Relaxed structures from a DFT study of these cases:
- Mo(CO)6 adsorbed on a full inhibitor layer of octylphosphonic acid (bound by OctPO3H2 + OH* → PC8H18O3* + H2O; 4.1 per nm²) on amorphous SiO2 with 4.1 OH per nm²
- the reaction [C8H18O3P]* + Mo(CO)6 → [C8H18O3P]Mo(CO)5* + CO at a full inhibitor layer of octylphosphonic acid (bound by OctPO3H2 + OH* → PC8H18O3* + H2O; 4.1 per nm²) on amorphous SiO2 with 4.1 OH per nm²
- the reaction Mo(CO)6 → Mo(CO)5* + CO at a full inhibitor layer of octylphosphonic acid (bound by OctPO3H2 + OH* → PC8H18O3* + H2O; 4.1 per nm²) on amorphous SiO2 with 4.1 OH per nm²
- Mo(CO)6 adsorbed on a full inhibitor layer of octylphosphonic acid (bound by OctPO3H2 + OH* → PC8H18O3* + H2O; 4.1 per nm²), less one molecule per cell, on amorphous SiO2 with 4.1 OH per nm²
- the reaction [C8H18O3P]* + Mo(CO)6 → [C8H18O3P]Mo(CO)5* + CO at a full inhibitor layer of octylphosphonic acid (bound by OctPO3H2 + OH* → PC8H18O3* + H2O; 4.1 per nm²), less one molecule per cell, on amorphous SiO2 with 4.1 OH per nm²
- the reaction Mo(CO)6 → Mo(CO)5* + CO at a full inhibitor layer of octylphosphonic acid (bound by OctPO3H2 + OH* → PC8H18O3* + H2O; 4.1 per nm²), less one molecule per cell, on amorphous SiO2 with 4.1 OH per nm²

They can include metastable forms and reference structures, such as a clean host or a free molecule. Learned potentials proposed many of the starting structures, and made any amorphous part.

A slab (C46H97MoO76P5Si29), relaxed in r2SCAN+rVV10 with the first 34 atoms held:
254
Lattice="12.0481 0 0 -0.1842 12.0409 0 0 0 40" pbc="T T F"
H 6.495 8.504 6
H 1.397 2.37 6.221
H 5.891 4.253 6.189
H 11.44 11.547 6.236
O 0.269 11.591 6.618
O 0.771 2.226 6.933
O 8.161 3.645 7.092
H 10.633 4.226 7.212
Si 6.606 3.958 7.436
Si 6.571 8.685 7.449
Si 0.771 0.764 7.654
O 7.192 10.182 7.744
H 2.94 4.14 7.884
Si 9.444 3.98 8.027
O 5.941 2.668 8.148
O 7.549 7.546 8.092
O 5.076 8.57 8.086
O 2.237 0.405 8.21
O 6.488 5.182 8.481
O 9.145 0.083 8.704
O 11.695 0.874 8.784
O 9.067 5.368 8.81
O 3.884 10.753 8.875
O 9.703 2.679 8.951
Si 7.654 6.183 8.968
Si 7.948 10.878 9.001
Si 3.326 0.06 9.346
Si 10.2 1.178 9.301
Si 4.285 9.267 9.312
O 8.806 9.659 9.647
O 2.968 8.441 9.835
O 6.863 11.426 10.101
O 5.329 9.28 10.562
O 2.308 11.819 10.685
Si 2.985 4.281 9.33
O 2.926 5.871 9.498
O 4.476 1.167 9.668
Si 5.364 2.527 9.689
O 4.367 3.754 9.982
O 1.774 3.524 10.105
O 7.337 6.432 10.543
Si 2.82 7.03 10.587
O 10.272 1.048 10.907
O 6.483 2.653 10.9
Si 9.217 9.475 11.205
O 1.371 6.887 11.3
O 10.714 9.986 11.435
O 11.697 3.189 11.54
Si 1.263 3.296 11.63
O 4.128 7.016 11.563
O 8.995 7.979 11.732
Si 7.111 11.454 11.691
O 9.02 3.136 11.794
Si 10.418 2.3 11.934
Si 4.941 8.394 11.904
Si 7.656 7.09 11.987
Si 1.983 0.311 12.118
Si 7.576 2.449 12.102
O 8.26 10.42 12.089
O 7.814 0.853 12.158
O 1.969 1.94 12.217
O 0.275 11.878 12.281
O 1.598 4.615 12.523
O 6.387 8 12.507
O 5.831 11.061 12.6
Si 1.068 6.139 12.715
Si 11.475 10.588 12.718
O 3.885 9.207 12.836
O 0.409 9.384 13.148
O 7.944 6.075 13.193
O 11.564 6.214 13.228
O 2.67 11.597 13.264
O 10.675 1.755 13.429
O 7.311 2.792 13.697
O 1.846 7.12 13.772
Si 3.271 10.242 13.925
O 10.464 11.133 13.89
Si 5.886 11.139 14.221
Si 1.098 8.475 14.296
O 4.082 4.708 14.396
Si 10.394 0.584 14.505
O 6.29 0.618 14.578
H 3.149 4.517 14.673
Si 11.018 6.682 14.711
O 7.108 10.149 14.736
O 6.235 5.8 14.844
Si 7.901 6.357 14.83
O 9.484 7.065 14.814
Si 7.461 1.668 14.879
O 2.227 9.463 14.905
O 4.505 10.666 14.865
O 8.863 0.849 14.982
O -0.12 7.954 15.225
O 1.561 4.336 15.272
P 4.944 5.359 15.53
H 4.231 7.635 15.519
O 7.307 7.789 15.628
O 11.441 0.741 15.758
O 11.343 5.463 15.754
H 11.65 1.706 15.933
O 8.39 5.131 15.86
P 7.238 9.258 16.016
H 2.978 6.532 16.055
P 0.438 4.472 16.221
C 4.041 6.776 16.169
H 9.526 9.718 16.299
O 7.098 2.181 16.389
O 11.669 3.162 16.445
O 5.189 4.385 16.668
H 4.712 2.857 16.819
O 5.958 9.468 16.849
H 10.643 3.319 16.876
C 8.636 9.863 16.92
H 8.428 10.938 16.948
O 4.689 1.872 17.011
H 5.849 10.453 17.106
P 8.654 4.709 17.34
O 6.096 11.952 17.306
P 6.126 1.389 17.397
O 9.452 3.432 17.373
O 2.891 11.676 17.398
H 6.44 4.512 17.453
C 4.358 7.092 17.626
H 3.556 9.097 17.575
C 1.785 11.887 17.575
H 3.028 4.584 17.722
H 10.35 6.342 17.711
H 5.412 7.354 17.73
C 11.82 10.017 17.735
C 0.936 5.064 17.831
H 1.105 6.145 17.753
O -0.112 8.883 17.889
Mo 11.995 0 18.005
O 7.275 4.637 18.044
H 4.216 6.191 18.223
H 2.438 7.887 18.167
C 3.489 8.201 18.2
C 9.474 5.996 18.262
H 8.753 6.81 18.293
H 9.453 8.42 18.277
C 8.84 9.31 18.345
H 2.065 3.281 18.354
C 2.183 4.369 18.377
C 10.055 0.212 18.518
H 0.09 4.921 18.508
H 6.997 8.24 18.698
O 9.007 0.391 18.95
C 0.018 1.802 18.936
H 9.459 10.027 18.879
C 6.524 1.997 19.028
H 7.59 2.211 19.043
H 6.942 9.927 19.148
H 6.008 2.947 19.169
C 7.582 9.038 19.165
H 4.624 4.804 19.526
C 3.871 8.532 19.637
H 4.87 8.98 19.644
O -0.038 2.661 19.699
H 10.321 4.598 19.695
C 9.854 5.589 19.693
C 2.5 4.832 19.796
H 2.421 5.927 19.838
H 11.756 6.605 19.805
H 2.871 10.429 19.827
C 0.062 11.477 19.831
H 6.666 0.064 19.964
H 5.066 0.769 20.031
C 6.133 1.005 20.123
H 3.993 3.34 20.229
H 3.954 7.6 20.214
H 10.405 7.613 20.235
H 1.868 9.042 20.206
C 3.896 4.431 20.256
H 8.942 5.493 20.293
C 10.802 6.598 20.343
C 2.877 9.454 20.33
H 1.743 4.449 20.491
C 7.833 8.649 20.617
H 8.431 7.734 20.673
O 0.166 11.155 20.939
H 8.194 2.689 21.029
H 5.955 6.143 21.035
C 2.743 1.235 21.105
H 6.864 8.385 21.058
H 9.492 9.948 21.142
H 7.904 10.671 21.331
H 6.357 4.485 21.415
H 8.521 1.043 21.53
C 6.43 1.541 21.522
C 8.466 9.738 21.471
H 4.572 11.233 21.549
C 4.267 4.97 21.64
C 7.891 1.914 21.744
H 5.799 2.415 21.722
C 5.747 5.333 21.747
H 3.665 5.863 21.845
C 11.051 6.315 21.815
C 3.15 9.651 21.816
H 5.311 9.674 21.794
H 11.47 5.307 21.929
H 0.914 7.292 21.982
C 4.487 10.311 22.131
O 3.003 1.335 22.197
H 2.347 10.257 22.249
H 6.139 0.786 22.26
H 10.09 6.302 22.349
H 11.59 8.338 22.298
H 3.104 8.678 22.322
H 10.595 1.258 22.425
H 4 4.245 22.419
H 9.821 3.661 22.535
C -0.069 7.327 22.473
H 0.294 3.014 22.645
H 5.437 7.784 22.96
C 8.475 9.383 22.951
C 8.166 2.436 23.149
C 6.19 5.761 23.143
H 7.262 5.992 23.118
H 9.055 8.463 23.107
C 10.652 1.848 23.345
C 9.593 2.945 23.335
H 7.45 9.154 23.27
H 7.463 3.249 23.359
C 0.015 2.396 23.503
H 0.746 1.591 23.586
H 0.555 9.854 23.646
C 4.649 10.616 23.614
H 10.081 10.679 23.55
H 8.498 11.422 23.606
C 5.424 6.963 23.681
H 6.075 4.92 23.835
C 9.037 10.493 23.826
H 5.633 11.036 23.838
H 7.953 1.652 23.887
H 4.379 6.719 23.883
H 3.895 11.332 23.948
C 0.101 7.076 23.967
H 0.411 6.035 24.112
H 10.434 1.154 24.164
H 2.079 7.894 24.158
H 4.532 9.71 24.214
H 9.663 3.508 24.274
H 0.097 3.017 24.399
H 11.172 7.174 24.459
H 5.862 7.33 24.611
C 1.106 7.999 24.652
C 0.693 9.466 24.657
H 1.447 10.087 25.146
H 11.799 9.602 25.195
C 8.931 10.181 25.312
H 9.441 9.245 25.553
H 7.886 10.072 25.613
H 1.252 7.664 25.684
H 9.375 10.969 25.924

A slab (C45H97MoO75P5Si29), relaxed in r2SCAN+rVV10 with the first 34 atoms held:
252
Lattice="12.0481 0 0 -0.1842 12.0409 0 0 0 40" pbc="T T F"
H 6.495 8.504 6
H 1.397 2.37 6.221
H 5.891 4.253 6.189
H 11.44 11.547 6.236
O 0.269 11.591 6.618
O 0.771 2.226 6.933
O 8.161 3.645 7.092
H 10.633 4.226 7.212
Si 6.606 3.958 7.436
Si 6.571 8.685 7.449
Si 0.771 0.764 7.654
O 7.192 10.182 7.744
H 2.94 4.14 7.884
Si 9.444 3.98 8.027
O 5.941 2.668 8.148
O 7.549 7.546 8.092
O 5.076 8.57 8.086
O 2.237 0.405 8.21
O 6.488 5.182 8.481
O 9.145 0.083 8.704
O 11.695 0.874 8.784
O 9.067 5.368 8.81
O 3.884 10.753 8.875
O 9.703 2.679 8.951
Si 7.654 6.183 8.968
Si 7.948 10.878 9.001
Si 3.326 0.06 9.346
Si 10.2 1.178 9.301
Si 4.285 9.267 9.312
O 8.806 9.659 9.647
O 2.968 8.441 9.835
O 6.863 11.426 10.101
O 5.329 9.28 10.562
O 2.308 11.819 10.685
Si 2.984 4.28 9.33
O 2.924 5.871 9.498
O 4.476 1.167 9.668
Si 5.364 2.527 9.69
O 4.367 3.754 9.981
O 1.773 3.523 10.105
O 7.336 6.433 10.541
Si 2.82 7.03 10.587
O 10.27 1.048 10.907
O 6.481 2.651 10.905
Si 9.216 9.474 11.204
O 1.371 6.887 11.3
O 10.714 9.985 11.434
O 11.694 3.188 11.538
Si 1.26 3.295 11.629
O 4.129 7.014 11.561
O 8.994 7.978 11.732
Si 7.111 11.452 11.691
O 9.016 3.135 11.8
Si 10.415 2.3 11.935
Si 4.94 8.393 11.903
Si 7.655 7.089 11.986
Si 1.983 0.31 12.119
Si 7.573 2.447 12.108
O 8.261 10.419 12.089
O 7.812 0.851 12.161
O 1.966 1.94 12.217
O 0.275 11.876 12.281
O 1.592 4.614 12.522
O 6.386 8 12.507
O 5.831 11.059 12.6
Si 1.065 6.139 12.714
Si 11.474 10.587 12.717
O 3.88 9.204 12.832
O 0.407 9.382 13.148
O 7.942 6.07 13.189
O 11.559 6.218 13.223
O 2.67 11.596 13.265
O 10.673 1.754 13.429
O 7.308 2.785 13.705
O 1.843 7.117 13.774
Si 3.27 10.239 13.924
O 10.462 11.132 13.889
Si 5.888 11.131 14.22
Si 1.095 8.473 14.297
O 4.072 4.711 14.388
Si 10.394 0.583 14.505
O 6.293 0.607 14.585
H 3.139 4.521 14.669
Si 11.011 6.684 14.706
O 7.112 10.14 14.731
O 6.23 5.791 14.835
Si 7.895 6.352 14.826
O 9.476 7.065 14.81
Si 7.459 1.661 14.888
O 2.225 9.46 14.904
O 4.507 10.657 14.861
O 8.866 0.848 14.989
O 11.923 7.953 15.223
O 1.556 4.344 15.273
P 4.94 5.35 15.524
H 4.229 7.626 15.523
O 7.298 7.781 15.627
O 11.33 5.46 15.745
O 11.449 0.739 15.752
H 11.655 1.704 15.93
O 8.383 5.126 15.856
P 7.239 9.251 16.013
H 2.983 6.524 16.076
P 0.431 4.482 16.22
C 4.047 6.766 16.175
H 9.531 9.687 16.296
O 7.094 2.168 16.401
O 11.67 3.166 16.449
O 5.184 4.368 16.654
H 4.709 2.844 16.826
O 5.96 9.469 16.845
H 10.651 3.321 16.876
C 8.642 9.85 16.913
H 8.446 10.928 16.926
O 4.687 1.862 17.031
H 5.854 10.454 17.106
P 8.645 4.709 17.338
O 2.895 11.627 17.295
O 6.092 11.941 17.32
P 6.124 1.378 17.413
O 9.449 3.437 17.377
H 6.432 4.501 17.446
C 1.8 11.853 17.518
C 4.384 7.085 17.628
H 3.564 9.082 17.568
H 3.017 4.614 17.715
H 1.088 6.168 17.741
H 10.324 6.36 17.702
H 5.437 7.355 17.716
C 11.827 10.004 17.74
C 0.924 5.088 17.826
O -0.119 8.87 17.895
O 7.264 4.629 18.039
Mo 11.84 12.03 17.994
H 4.256 6.186 18.231
H 2.464 7.866 18.18
C 3.513 8.192 18.202
H 2.058 3.31 18.345
C 9.452 6.007 18.255
H 8.721 6.813 18.285
H 9.444 8.421 18.297
C 8.838 9.317 18.348
C 2.173 4.397 18.371
C 10.08 0.213 18.486
H 0.079 4.944 18.504
H 6.975 8.284 18.704
O 9.017 0.406 18.87
C 0.04 1.8 18.908
H 9.463 10.037 18.871
C 6.53 1.985 19.044
H 7.591 2.222 19.04
H 6.952 9.974 19.14
H 5.998 2.925 19.196
C 7.574 9.073 19.166
H 4.606 4.675 19.505
C 3.896 8.54 19.636
H 4.866 9.046 19.635
O -0.03 2.672 19.655
H 10.32 4.621 19.684
C 9.839 5.605 19.686
C 2.496 4.857 19.789
H 2.472 5.954 19.819
H 11.718 6.666 19.784
C 0.109 11.476 19.824
H 2.788 10.374 19.861
H 6.7 0.042 19.953
H 5.112 0.76 20.116
C 6.183 0.985 20.148
H 4.04 7.611 20.205
H 1.87 8.924 20.213
H 3.887 3.289 20.29
C 3.866 4.385 20.261
H 8.929 5.493 20.287
C 10.775 6.622 20.341
H 10.351 7.629 20.273
C 2.853 9.393 20.346
H 1.714 4.518 20.479
C 7.808 8.685 20.622
H 8.345 7.733 20.684
H 5.971 6.106 20.919
O 0.228 11.154 20.929
H 8.295 2.656 20.96
H 6.826 8.492 21.068
H 9.559 9.862 21.138
H 6.366 4.449 21.313
H 8.031 10.708 21.309
H 8.647 1.004 21.417
C 6.561 1.5 21.539
C 8.518 9.735 21.463
C 4.294 4.965 21.614
C 8.034 1.872 21.682
C 5.781 5.311 21.654
H 5.235 9.995 21.743
H 4.208 11.411 21.708
H 5.939 2.366 21.793
H 3.71 5.872 21.814
C 11.062 6.293 21.798
C 3.112 9.575 21.837
H 11.497 5.289 21.863
H 10.775 1.263 22.049
H 0.912 7.296 21.96
C 4.326 10.43 22.178
H 6.316 0.725 22.274
H 0.458 3.063 22.308
H 3.228 8.586 22.299
H 2.23 10.027 22.299
H 10.004 3.629 22.39
H 4.05 4.269 22.426
H 10.114 6.245 22.351
H 11.583 8.298 22.382
C -0.055 7.286 22.481
H 7.358 5.984 22.947
H 5.535 7.781 22.857
C 8.491 9.396 22.947
H 1.016 1.528 22.974
C 10.905 1.779 23.007
C 6.288 5.755 23.023
C 0.277 2.323 23.092
C 8.405 2.373 23.072
H 8.97 8.421 23.11
C 9.848 2.867 23.163
H 7.729 3.192 23.341
H 7.448 9.279 23.267
H 10.223 10.521 23.539
C 5.55 6.964 23.583
H 8.726 11.424 23.589
H 6.203 4.92 23.728
C 4.506 10.601 23.681
H 10.756 1.019 23.782
H 8.235 1.582 23.814
H 4.513 6.725 23.83
H 0.571 9.746 23.837
C 9.165 10.446 23.815
H 5.397 11.186 23.922
H 0.494 5.895 24.013
C 0.166 6.94 23.95
H 0.455 2.81 24.055
H 10.003 3.374 24.123
H 2.135 7.782 24.13
H 3.644 11.112 24.117
H 4.6 9.632 24.178
H 11.252 6.989 24.478
H 6.028 7.337 24.492
C 1.181 7.826 24.668
C 0.742 9.278 24.808
H 1.496 9.871 25.329
C 9.029 10.155 25.302
H 11.859 9.348 25.377
H 9.442 9.173 25.548
H 7.978 10.151 25.602
H 1.373 7.411 25.662
H 9.548 10.897 25.91

A slab (C40H97O70P5Si29), relaxed in r2SCAN+rVV10 with the first 34 atoms held:
241
Lattice="12.0481 0 0 -0.1842 12.0409 0 0 0 35" pbc="T T F"
H 6.495 8.504 6
H 1.397 2.37 6.221
H 5.891 4.253 6.189
H 11.44 11.547 6.236
O 0.269 11.591 6.618
O 0.771 2.226 6.933
O 8.161 3.645 7.092
H 10.633 4.226 7.212
Si 6.606 3.958 7.436
Si 6.571 8.685 7.449
Si 0.771 0.764 7.654
O 7.192 10.182 7.743
H 2.94 4.14 7.884
Si 9.444 3.98 8.027
O 5.941 2.668 8.148
O 7.549 7.546 8.092
O 5.076 8.57 8.086
O 2.237 0.405 8.21
O 6.488 5.182 8.481
O 9.145 0.083 8.704
O 11.695 0.874 8.784
O 9.067 5.368 8.81
O 3.884 10.753 8.875
O 9.703 2.679 8.951
Si 7.654 6.183 8.968
Si 7.948 10.878 9.001
Si 3.326 0.06 9.346
Si 10.2 1.178 9.301
Si 4.285 9.267 9.312
O 8.806 9.659 9.647
O 2.968 8.441 9.835
O 6.863 11.426 10.101
O 5.329 9.28 10.562
O 2.308 11.819 10.685
Si 3.01 4.284 9.326
O 2.997 5.882 9.456
O 4.474 1.168 9.666
Si 5.371 2.523 9.683
O 4.384 3.756 9.986
O 1.805 3.56 10.133
O 7.371 6.421 10.562
Si 2.833 7.015 10.558
O 10.299 1.058 10.905
O 6.508 2.667 10.861
O 1.383 6.808 11.247
Si 9.208 9.478 11.204
O 10.713 9.983 11.399
O 11.727 3.211 11.518
Si 1.291 3.278 11.648
O 4.116 7.006 11.582
Si 7.1 11.471 11.699
O 9.046 3.159 11.752
O 9.008 7.985 11.753
Si 10.443 2.324 11.919
Si 4.938 8.403 11.896
Si 7.674 7.091 12.02
Si 1.999 0.281 12.133
O 7.836 0.873 12.113
Si 7.604 2.469 12.054
O 8.218 10.397 12.085
O 1.972 1.91 12.217
O 0.312 11.808 12.303
O 6.367 7.983 12.473
O 1.651 4.566 12.593
O 5.814 11.168 12.643
Si 1.092 6.09 12.674
Si 11.436 10.568 12.713
O 3.899 9.198 12.848
H 4.758 5.625 13.184
O 11.587 6.127 13.168
O 7.929 6.172 13.299
O 0.249 9.31 13.251
O 2.703 11.572 13.27
O 10.709 1.801 13.412
O 7.305 2.84 13.625
O 4.818 4.832 13.737
O 1.847 7.095 13.723
O 10.37 11.169 13.775
Si 3.277 10.215 13.948
Si 1.045 8.398 14.319
Si 5.836 11.299 14.269
Si 10.357 0.613 14.459
O 6.151 0.792 14.646
O 8.781 0.815 14.781
Si 7.456 1.732 14.816
Si 11.204 6.328 14.752
O 7.163 10.475 14.791
O 2.194 9.412 14.869
O 4.513 10.646 14.899
Si 7.991 6.431 14.986
O 9.644 6.356 15.045
O 7.391 8.038 14.952
H 4.228 7.155 15.094
P 5.28 5.003 15.244
O 6.828 5.263 15.26
O -0.102 7.718 15.269
O 11.93 5.092 15.523
H 9.8 9.995 15.488
O 11.286 0.61 15.755
P 7.558 9.336 15.756
C 4.505 6.488 15.918
H 11.798 1.43 16.01
O 4.937 3.765 15.978
H 2.478 5.794 16.163
O 7.401 2.3 16.345
H 9.609 8.477 16.337
C 9.243 9.505 16.288
O 0.525 2.79 16.351
O 10.163 3.525 16.409
H 5.267 7.003 16.506
P 11.66 3.929 16.576
C 3.281 6.187 16.793
O 8.029 6.68 16.81
H 2.694 8.256 16.838
O 6.571 9.407 16.96
H 9.513 3.973 17.066
H 5.225 2.833 17.202
H 6.417 10.363 17.231
O 6.618 0.035 17.34
H 3.533 5.388 17.495
C 2.803 7.431 17.546
P 6.858 1.481 17.604
H 9.402 11.257 17.558
C 9.464 10.17 17.651
H 11.625 10.219 17.672
O 5.599 2.335 18.004
H 1.801 7.246 17.954
O 8.727 4.597 18.123
C 11.909 4.771 18.141
H 0.895 5.133 18.104
P 7.888 5.831 18.078
H 10.927 8.665 18.079
H 6.164 4.518 18.163
H 11.261 5.656 18.153
C 10.811 9.747 18.232
O 6.354 5.459 18.31
H 4.753 7.96 18.33
H 8.672 9.858 18.339
H 9.051 1.522 18.385
C 3.719 7.885 18.683
C 8.088 1.702 18.879
H 3.433 8.903 18.975
H 8.096 2.754 19.17
H 9.268 7.329 19.244
H 0.275 3.041 19.357
H 10.649 3.592 19.434
C 11.689 3.933 19.397
C 8.269 6.924 19.441
H 7.572 7.77 19.424
H 4.002 5.984 19.68
C 10.943 10.034 19.723
H 7.806 11.779 19.768
C 3.669 6.999 19.922
H 1.007 9.618 19.914
H 11.042 11.111 19.899
C 7.934 0.783 20.089
H -0.03 8.221 20.113
H 10.016 9.725 20.227
H 2.628 6.918 20.261
C 0.061 9.288 20.361
H 6.947 0.916 20.545
H 9.999 1.03 20.616
C -0.042 4.749 20.646
H 1.006 5.073 20.607
H 11.406 5.67 20.631
H 8.871 5.301 20.717
H 5.565 7.607 20.744
C 8.237 6.193 20.781
H 7.22 5.836 20.974
C 9.022 1.075 21.114
C 4.516 7.551 21.061
H 4.212 8.587 21.26
H 8.917 2.109 21.465
H 9.732 7.394 21.759
C 8.701 7.061 21.94
C 0.128 9.428 21.877
H 0.26 3.069 21.96
H 10.692 3.743 22.021
C 11.753 4.016 21.954
H 8.09 7.972 21.983
H 8.926 11.139 21.963
H 2.178 8.83 22.102
H 4.89 5.768 22.209
H 1.033 7.508 22.166
H 0.309 10.475 22.151
C 9.033 0.136 22.312
H 11.199 9.168 22.306
C 4.42 6.748 22.353
C 1.199 8.54 22.498
H 3.365 6.548 22.572
H 11.129 0.36 22.705
H 8.08 0.209 22.85
H 1.163 5.094 23.109
H 11.611 5.803 23.145
C 0.097 4.843 23.172
H 9.268 5.446 23.242
C 10.186 0.435 23.261
C 8.625 6.334 23.275
H 6.097 7.723 23.327
H 7.604 5.963 23.424
C 5.055 7.468 23.535
H 10.12 1.478 23.597
H 4.528 8.401 23.747
C 1.223 8.586 24.018
H 10.101 10.515 24.149
H 10.06 7.534 24.341
H 5.036 6.86 24.443
H 1.978 7.913 24.429
H 8.411 8.118 24.444
H 0.256 8.289 24.434
H 1.44 9.594 24.382
H 0.331 3.186 24.526
C 11.867 4.156 24.5
C 9.018 7.206 24.458
C 10.066 11.563 24.477
H 10.795 3.931 24.578
H 0.134 11.747 24.765
H 9.144 11.668 25.063
C 11.27 11.852 25.364
H 1.323 5.187 25.635
H 11.806 5.969 25.649
H 11.42 0.86 25.682
C 0.247 4.99 25.702
H 9.422 5.554 25.763
C 8.858 6.493 25.795
H 7.805 6.212 25.924
H 11.387 9.895 26.289
H 8.616 9.284 26.389
C 11.349 10.947 26.585
H 10.368 7.576 26.881
C 11.973 4.324 27.032
C 9.31 7.313 27
H 0.424 3.356 27.117
H 10.899 4.148 27.131
C 8.489 8.579 27.213
H 10.474 11.076 27.225
H 0.188 11.156 27.185
H 7.425 8.343 27.288
H 0.239 4.939 27.877
H 9.252 6.688 27.897
H 8.784 9.093 28.13
